When Cd3HgS2Se2 (Pmm2) (+0.75% biaxial strain in the (100) plane) is calculated with mBJ+SOC, the electron effective mass m* is 0.18 mₑ.
We ran GFN1-xTB (tight binding) on ordered Sn0.25Si0.75C (P-43m) ((111) biaxial strain, ε_∥ = +1%, ε_⊥ = 0) and found that its electron effective mass m* is 0.53 mₑ.
We ran r²SCAN on YSc2InN4 (R3m) ((0001) biaxial strain, ε_∥ = -3.6%, ε_⊥ = 0) and found that its electron effective mass m* is 0.40 mₑ.
When Sn3TiS4Se4 (P3m1) is calculated with GGA-PBEsol (remark: doubtful: the gap is so narrow that the bands may be inverted), the electron effective mass m* is 0.71 mₑ.